TlFe2Se2 in #63 / r2SCAN / distance to the convex hull: 26 meV/atom / E_coh: 3.66 eV atom⁻¹ / density: 7.22 g/cm³ / E_form (SOC): -0.341 eV atom⁻¹
Y2CuSe4 in #11 / r2SCAN / formation energy per atom: -1.54 eV atom⁻¹
Ag2PdF8 in P21/c / r2SCAN / n-type DOS effective mass: 2.0 mₑ / N_c at 300 K: 7.2e+19 per cm³ / separation between the lowest conduction band and the next one of the same spin: 0.08 eV / ΔE from CBM to opposite-spin CBM: 1.09 eV / hole mass: 5.4 mₑ / density of states effective mass of holes: 7.2 mₑ
Sc3RhPd2Ga3 in P-62m / r2SCAN / mean ε2 over 800–2500 nm (interband only, no Drude term): 34